formula	space group	case	method	remark	calculated band gap [eV]
CdSnGe2Te4	P4/mmm	-	r2SCAN+rVV10	-	0.00
LiCuBe4	F-43m	-	r²SCAN	-	0.00
Mg2ZnO3	P-3m1	-	HSE	-	4.97
Rb3SmSb2	Ibam	no spin	r2SCAN+rVV10	4f levels left out	1.26
Mg5Be7As8	P-42m	-	HSE	-	1.57
Ga4Al2Te3S3	Cmc2_1	-	G0W0 with spin-orbit coupling	-	2.04
LaTa2NbN6	Pnma	-	HSE	-	2.27
K3SmSb2	Ibam	-	HSE	4f levels left out	1.66
Cs2LiCl3	Pnma	-	r2SCAN0	-	7.42
CuV2Se4	Fd-3m	-	r²SCAN	-	0.00
Fr2SrCdAt6	I4/m	-	r2SCAN+rVV10	-	2.01
Fe2O(SO4)2·8H2O	P-1	-	r2SCAN+U	-	3.33